Calculated properties

orthorhombic TaWMo2Se8 in Pmm2, +2% (010) biaxial strain by PBE+D3(BJ) → volume 20.7 Å^3/atom
rhombohedral Ga6O in R-3m by PBEsol → formation energy from the elements -0.32 eV atom⁻¹
cubic PbCaTiSnO6 in F-43m by PBE → volume 12.9 Å^3/atom
trigonal SnGeCO in P3m1 by AM05 (remark: doubtful) → mean density of states in a window of roughly ±0.2 eV centred on E_F 0.070 states/eV per atom
K2PdC2 in P-3m1, +2.4% uniaxial strain along [0001], other dimensions held by vdW-DF-cx → total energy per atom referenced to zero strain 10.72 meV/atom, axial stress under uniaxial loading (tensile positive) 5.665 GPa
BiSbCl in Cm by PET-OMAD-S+D3(BJ) (machine-learned potential) → formation energy from the elements -0.36 eV atom⁻¹
Cd3Br4Cl2 in P-1, -2.4% biaxial strain in the (100) plane by r2SCAN+D3(BJ) → largest Br–ligand distance in the first coordination shell 2.767 angstrom, perpendicular strain ε_⊥ along the (100) normal 2.132 %
trigonal NbSn2O6 in P-3m1 by PBE → volume 11.3 Å^3/atom
monoclinic SnSi3O8 in C2 by PBE → bulk modulus B_0 11 GPa
tetragonal ZnCdTe2 in P-4m2, +3.6% (001) biaxial strain by PBEsol+D3(BJ)+U → softest optical mode frequency at q = 0 (negative if unstable) 40.33 cm⁻¹
tetragonal FePdNi6 in P4/mmm, +4.5% (001) biaxial strain by PBEsol → mean density of states in a window of roughly ±0.2 eV centred on E_F 1.218 states/eV per atom, spin polarization around the Fermi energy -68.29 %, largest single-site spin moment (m_max) 2.804 μ_B, total energy per atom referenced to zero strain 29.15 meV/atom, mean in-plane stress (negative in compression) 8.344 GPa
trigonal Ga5AlSb6 in P3m1, under 3 GPa pressure by PBE (remark: doubtful: the gap is so narrow that the bands may be inverted) → conduction-band effective mass 0.02 mₑ